Simulation summary

crystal & symmetry & case & functional & remark & maximum zone-center phonon frequency (no LO-TO splitting) [cm^-1] \\
\hline
Pt$_{5}$S$_{3}$Se$_{5}$Te$_{2}$ & P3m1 & -2% equibiaxial strain in (0001) & r²SCAN+D3(BJ) & without LO-TO splitting & 320 \\
Pb$_{2}$ZnSSe$_{2}$ & P$\bar{3}$m1 & at the lattice parameters of Pb$_{2}$SnSSe$_{2}$ & DFT-r2SCAN & without LO-TO splitting & 189 \\
Sn$_{3}$SSe$_{2}$ & C2/m & - & PET-OMat-S (machine-learned potential) & without LO-TO splitting & 190 \\
epsilon-Ti2N & P42/mnm & -3% biaxial strain in the (110) plane & GFN1-xTB (tight binding) & without LO-TO splitting & 416 \\